crystal & space group & functional & result \\
\hline
BaMgCu2Si2 & P-3m1, #164 & DFT-r2SCAN & interband ε2 (3 eV) 14; interband ε2 (5 eV) 7.7 \\
MoO(HSO4)(SO4) & P2_1/c, #14 & r2SCAN+U+rVV10 & net moment 0.00 μB per atom \\
Tl2ScNb6Cl18 & R-3, #148 & DFT-r2SCAN & volume 23.4 Å³ per atom \\
Ni3VTe4 & P-43m, #215 & DFT-r2SCAN & field gradient's asymmetry (Te) 0.00 \\
Au2(SeO3)2(SeO4) & Cmc2_1, #36 & r2SCAN with spin–orbit coupling & valence spin splitting 9 meV; valence spin splitting coefficient α 0.11 eV Å; conduction spin splitting 5 meV; conduction spin splitting coefficient α 0.26 eV Å \\
Sr2HgO2Br2 & C2/m, #12 & DFT-r2SCAN & electrons per atom (filled shells, Hg 5d) 9.7; band centre from the valence band top (filled shells, Hg 5d) -5.30 eV; electrons per atom (filled shells, O 2p) 5.3; band centre from the valence band top (filled shells, O 2p) -1.14 eV; electrons per atom (filled shells, Br 4p) 5.7; band centre from the valence band top (filled shells, Br 4p) -1.37 eV \\
Sc4InSnN2 & P-6m2, #187 & DFT-r2SCAN & absorption of a small sphere in water (400 to 700 nm) 20 μm²/μm³; absorption of a small sphere in water (700 to 1350 nm) 4.7 μm²/μm³ \\
Cs4ZnH6 & Cm, #8 & r2SCAN+rVV10 & hole mass (along b) 1.7 m_e; hole mass (at 2° from c) 4.3 m_e; hole mass (at 2° from the normal to the bc plane) 24 m_e \\
Ba5Re3O15(NO3) & P6_3cm, #185 & DFT-r2SCAN & energy above hull 0.0 meV/atom; cohesive energy 5.60 eV/atom; density 6.06 g/cm³; formation energy with spin-orbit coupling -2.307 eV/atom \\
Sr3Pd2Pt2Ga4 & P-3m1, #164 & DFT-r2SCAN & energy of formation -0.73 eV per atom \\
Li2ScInS4 & P2/m, #10 & DFT-HSE06 & theoretical least direct gap 2.52 eV; theoretical band gap with spin-orbit coupling 2.27 eV \\
BaInAsO & Pmc2_1, #26 & r2SCAN+rVV10 & distance to the next valence band 0.40 eV \\
Co3Ge2 & P-6m2, #187 & DFT-r2SCAN & net moment 0.00 μB per atom \\
Ba2Pd2Sn & Immm, #71 & DFT-r2SCAN & unscreened plasma energy of free electrons 3.57 eV; least unscreened plasma energy over polarisations 1.54 eV; lowest plasmon 9.12 eV; sunlight absorbed by an opaque piece 48 %; daylight through a 10 nm film 35 %; width of hyperbolic range 0.00 eV \\
Ti3Ga4 & I4/mmm, #139 & DFT-r2SCAN & permittivity at 633 nm (ε1) 5.6; permittivity at 633 nm (ε2) 18 \\
Sc3Zr2N4 & R-3m, #166 & DFT-r2SCAN & states at the Fermi level per eV per atom of its element (Sc 3d) 0.51; states at the Fermi level per eV per atom of its element (Zr 4d) 0.48; states at the Fermi level per eV per atom of its element (N 2p) 0.067 \\